## Bi2Sb4O8Te in P-1
DFT-HSE06 results
calculated minimum direct energy gap: 2.415 eV

## Ga6Si5 in R-3c, lattice fixed to that of Al6Si5
DFT-PBEsol results
lowest ω_opt(Γ) (< 0 if imaginary): 43.93 cm⁻¹

## La2Sn2Te in R-3m
DFT-PBEsol results
ρλ along the c-axis: 66.01 10⁻¹⁶ Ω m²

## ZrTaWMo in Pm
PET-OMat-S (machine-learned potential) results
remark: without LO-TO splitting
top zone-centre optical mode: 209 cm⁻¹

## LaY2Rh3C6 in C2
DFT-HSE06 results
density of electronic states g(E) within roughly 0.4 eV on either side of the Fermi level: 0.106 states/eV per atom
alloy formation enthalpy from the Amm2 parent compounds YRhC2 and LaRhC2: 15.63 meV/atom

## ordered Zn0.5Hg0.5Se in P3m1
DFT-PBEsol results
isotropic shear modulus μ (Hill approximation): 18.50 GPa
aggregate Young's modulus Y (VRH): 49.99 GPa
C11: 76.95 GPa
C12: 43.53 GPa
C13: 39.66 GPa
C33: 106.2 GPa

## Ag3Al2GaSe6 in C2
DFT-r2SCAN results
cell volume per atom: 24.7 Å3/atom

## AuAg3In2 in Amm2
DFT-PBEsol results
bulk modulus: 100 GPa

## Sr2Hf2ZrO8 in C2/m
DFT-PBEsol results
bulk modulus: 116 GPa

## YCu4Al2 in I4/mmm
HSE03 results
calculated Eg: 0.00 eV

## PbMgC2O6 in R-3
BLYP results
remark: doubtful
harmonic average of the effective mass of holes over crystal directions: 3.441 m_e

## Lu2Ni2Al in Immm
WC results
density of electronic states g(E) within roughly 0.2 eV on either side of the Fermi level: 0.653 states/eV per atom